[r2SCAN meta-GGA] NiAs-type IrSn: lowest zone-center optical phonon frequency (negative if imaginary) = 102.2 cm^-1
[r2SCAN meta-GGA] triclinic TaMoW8 (No. 2): lowest zone-center optical phonon frequency (negative if imaginary) = 134.4 cm^-1
[DFT (PBEsol)] hexagonal sodium hexafluorozirconate(IV) (Na2ZrF6) (No. 189): lowest zone-center optical phonon frequency (negative if imaginary) = 53.67 cm^-1, ε_∞ (isotropic average) = 2.436, mean long-wavelength refractive index = 1.561, n_e − n_o = 0.059
[DFT (PBEsol)] MoRh2Al (P4/mmm): lowest zone-center optical phonon frequency (negative if imaginary) = 144.4 cm^-1
[DFT (PBEsol)] zinc orthosilicate-V (No. 74): lowest zone-center optical phonon frequency (negative if imaginary) = 81.68 cm^-1, ε_∞ (isotropic average) = 3.985, mean long-wavelength refractive index = 1.996; vs expt.: refractive index 1.77 (beta (modified spinel), at 589 nm, greatest principal value)
[r2SCAN meta-GGA] tetragonal Sn3Ge5 (No. 115): lowest zone-center optical phonon frequency (negative if imaginary) = 52.47 cm^-1
[PET-OMat-S (machine-learned potential)] cubic NbIrCuAl (No. 216): lowest zone-center optical phonon frequency (negative if imaginary) = 95.43 cm^-1
[DFT (PBEsol)] trigonal Zn2SSe (No. 156), ε_biax = +1% in the (0001) plane: lowest zone-center optical phonon frequency (negative if imaginary) = 61.39 cm^-1, orientation-averaged phonon thermal conductivity at room temperature = 15.68 W/m-K, lattice thermal conductivity perpendicular to the c axis at room temperature = 15.98 W/m-K, c-axis κ_lat at room temperature = 15.09 W/m-K, isotopically pure lattice thermal conductivity κ_pure at room temperature, averaged over x, y and z = 16.43 W/m-K
[N12] YbPt2Si2 (I4/mmm): lowest zone-center optical phonon frequency (negative if imaginary) = 66.81 cm^-1
[SG4] rhombohedral AlB4P3As2 (No. 160), under an applied pressure of 6 GPa: lowest zone-center optical phonon frequency (negative if imaginary) = 72.35 cm^-1
[PET-OMAD-S (machine-learned potential)] Mg2Si (Fm-3m), +3% biaxial strain in the (110) plane: lowest zone-center optical phonon frequency (negative if imaginary) = 229.7 cm^-1
[DFT-LDA] cubic barium aluminum tantalate (Ba2AlTaO6) (No. 225): lowest zone-center optical phonon frequency (negative if imaginary) = 140.6 cm^-1, ε_∞ (isotropic average) = 4.698, mean long-wavelength refractive index = 2.168, n_e − n_o = 0.000
[DFT (PBEsol)] TiV2C2 (Immm): lowest zone-center optical phonon frequency (negative if imaginary) = 223.5 cm^-1
[r2SCAN meta-GGA] tetragonal MgScGe2 (No. 123): lowest zone-center optical phonon frequency (negative if imaginary) = 116.0 cm^-1
[DFT (PBEsol)] TiGeAs (P4/nmm): lowest zone-center optical phonon frequency (negative if imaginary) = 109.2 cm^-1, phonon-induced electrical resistivity parallel to the basal plane at room temperature = 15.09 μΩ-cm, e-ph resistivity at room temperature (I ∥ c) = 85.15 μΩ-cm, total EPC strength λ = 0.422, electron mean free path λ (300 K) = 8.239 nm
[HSE06 hybrid DFT] tetragonal ZrNbW2Ge2 (No. 99): lowest zone-center optical phonon frequency (negative if imaginary) = 104.6 cm^-1
[PET-OMAD-S (machine-learned potential)] Mg3PtZn3Ge2 (P-62m): lowest zone-center optical phonon frequency (negative if imaginary) = 51.48 cm^-1
[r2SCAN+D3(BJ)] Au2N2C2SO (Pm): lowest zone-center optical phonon frequency (negative if imaginary) = 40.85 cm^-1, ε_∞ (isotropic average) = 4.477, mean long-wavelength refractive index = 2.116
[DFT (PBEsol)] RbMgTlF4 (I4mm), +2.4% biaxial strain in the (001) plane: lowest zone-center optical phonon frequency (negative if imaginary) = 42.49 cm^-1, ε_∞ (isotropic average) = 2.731, mean long-wavelength refractive index = 1.653, n_e − n_o = -0.048
[MACE-MPA-0 (machine-learned potential)] Zr5Ga (P4/mmm): lowest zone-center optical phonon frequency (negative if imaginary) = 61.73 cm^-1
[DFT (PBEsol)] tetragonal CeCuOS (No. 129): lowest zone-center optical phonon frequency (negative if imaginary) = 72.34 cm^-1
[r2SCAN meta-GGA] cubic manganese aluminum (MnAl) (No. 221), ε_biax = -1.6% in the (110) plane: lowest zone-center optical phonon frequency (negative if imaginary) = 307.4 cm^-1
[PET-OMAD-S (machine-learned potential)] hexagonal Ti4PdInC2 (No. 187): lowest zone-center optical phonon frequency (negative if imaginary) = 67.20 cm^-1
[r2SCAN meta-GGA] cubic Ba2RuAlO6 (No. 225), applied [110]–[001] shear of +1.5% (remark: not the ground state): lowest zone-center optical phonon frequency (negative if imaginary) = 139.0 cm^-1
[DFT (PBEsol)] monoclinic ZrScRh10 (No. 12): lowest zone-center optical phonon frequency (negative if imaginary) = 94.64 cm^-1
[PET-OMat-S (machine-learned potential)] tetragonal ZrRuCoP2 (No. 119): lowest zone-center optical phonon frequency (negative if imaginary) = 107.2 cm^-1
[r2SCAN meta-GGA] triclinic CuAgIn2S2Se2 (No. 1): lowest zone-center optical phonon frequency (negative if imaginary) = 43.01 cm^-1
[PET-OMat-S (machine-learned potential)] Sc2Zr2FeRuCo2 (I4mm): lowest zone-center optical phonon frequency (negative if imaginary) = 116.7 cm^-1
[DFT (PBEsol)] alpha-bismuth trioxide: lowest zone-center optical phonon frequency (negative if imaginary) = 41.58 cm^-1, ε_∞ (isotropic average) = 6.868, mean long-wavelength refractive index = 2.621; vs expt.: refractive index 2.42 (α (bismite), at 589 nm)
[r2SCAN meta-GGA] In3Ga2P2As3 (C2), on the lattice of In3Ga2P2Sb3: lowest zone-center optical phonon frequency (negative if imaginary) = 72.00 cm^-1
[DFT (PBEsol)] tetragonal Mg4PdTl (No. 97): lowest zone-center optical phonon frequency (negative if imaginary) = 69.45 cm^-1
[MACE-MPA-0 (machine-learned potential)] rhombohedral NaCeS2 (No. 166), keeping the NaCeSe2 lattice: lowest zone-center optical phonon frequency (negative if imaginary) = 79.34 cm^-1